Q: What does r2SCAN+U give for BaCr2(SeO3)4 (space group P-1)?
A: The stiffness matrix element C45 is 5.5 GPa, the stiffness matrix element C46 is -1.8 GPa and the stiffness matrix element C56 is 7.7 GPa.

Q: What does r2SCAN shifted to the HSE06 gap + SOC give for BiZnF5 (space group C2/c)?
A: The energy at which direct absorption first reaches 1 per micrometre is 4.80 eV, the theoretical energy difference ΔE (absorption onset minus band gap) is 0.03 eV, the energy at which direct absorption first reaches 10 per micrometre is 4.95 eV, the α_direct at λ = 589 nm is 0.00 per μm and the theoretical maximum power conversion efficiency of a 0.5 μm thick solar cell from direct absorption is 0.0 %.

Q: What does r2SCAN shifted to the HSE06 gap give for SrB2S4 (space group P2_1/c)?
A: The static refractive index n(0) is 2.22, the optical permittivity ε_opt is 4.92, the RI at 589 nm is 2.29, the double refraction at long wavelengths is 0.060, the birefringence Δn at 589 nm is 0.069 and the Abbe number (νd) is 25.

Q: What does r²SCAN give for CaCo2Si3 (space group Cmcm)?
A: The theoretical energy gap is 0.00 eV.